Computed values

third transition state in the aqueous cleavage of the Ge-N bond of GeF3-NHGe(OH)3 (a cluster model of the oxidised surface of a nitride of Ge) by HCl, 3 further explicit waters, etchant at 1 mol/L, its parts already together, associative path; at this point: Ge-O forms
functional: ωB97M-V/SMD//B3LYP-D4
Ge-N Wiberg bond order (bond to the leaving group): 0.52
intrinsic atomic orbital charge on the central Ge: 1.69 e
intrinsic atomic orbital charge on the leaving N: -0.88 e
Ge-O Wiberg bond order (forming bond): 0.04

the fifth transition state in the aqueous cleavage of the Ge-N bond of GeF3-NHGe(OH)3 (a cluster model of the oxidised surface of a nitride of Ge) by water, 3 further explicit waters, in pure water, associative path; at this point: Ge-N breaks
functional: ωB97M-V/SMD//B3LYP-D4
Ge-N Wiberg bond order (bond to the leaving group): 0.03
intrinsic atomic orbital charge on the central Ge: 1.89 e
intrinsic atomic orbital charge on the leaving N: -0.97 e

second intermediate in the aqueous cleavage of the Ge-N bond of GeF3-NHGe(OH)3 (a cluster model of the oxidised surface of a nitride of Ge) by F⁻, 3 further explicit waters, etchant at 1 mol/L, associative path; at this point: adduct
functional: ωB97M-V/SMD//B3LYP-D4
Ge-N Wiberg bond order (bond to the leaving group): 0.65
intrinsic atomic orbital charge on the central Ge: 1.80 e
intrinsic atomic orbital charge on the leaving N: -1.07 e
Ge-O Wiberg bond order (new bond): 0.39

first intermediate in the aqueous cleavage of the Ge-N bond of GeF3-NH2 (a cluster model of the oxidised surface of a nitride of Ge) by acid hydrolysis with H3O⁺, 3 further explicit waters, etchant at 1 mol/L, associative path; at this point: adduct
functional: ωB97M-V/SMD//B3LYP-D4
Ge-N Wiberg bond order (bond to the leaving group): 0.81
intrinsic atomic orbital charge on the central Ge: 1.86 e
intrinsic atomic orbital charge on the leaving N: -0.93 e
Ge-O Wiberg bond order (new bond): 0.40